DFT results

Task: estimate the PBE+D3(BJ) result for a two-dimensional (2D) nanosheet of Ge2SiP3.
Answer: CBM depth below vacuum 3.96 eV

Q: What does PBE give for potassium strontium antimonide (K5Sr2Sb3) (I4/mmm, tetragonal) (remark: doubtful)?
A: The harmonic average of the effective mass of holes over crystal directions is 0.488 m_e.